formula	symmetry	system	functional	remark	result
AuTiZn2	-	(110)-oriented film, ≈9 Å thick, Zn → Ag substitution at the outermost Zn sites	vdW-DF2	-	magnetization M 0.1 μB per atom
(010) MgO5Zn4 surface	Immm	film thickness 6.4 Å	HSE06	-	IP 5.8 eV
Ir2PuSi2	P4/nmm	Ga substituting for Si (4-fold site), x_Ga = 25%	LDA	not the ground state	average DOS within approximately ±0.4 eV of the Fermi level 1.724 states/eV per atom; spin polarization ratio near the Fermi energy 69.31 %; net spin magnetisation per cell 9.765 Bohr magnetons; maximum site-projected spin moment 4.847 Bohr magnetons
C6HfTa5	P4/mmm	neutral Ta vacancy (site 1 of 3), 48 atoms/cell	r2SCAN	-	average outward displacement of the defect's nearest neighbors 0.041 angstrom; max. displacement of host atoms 0.088 angstrom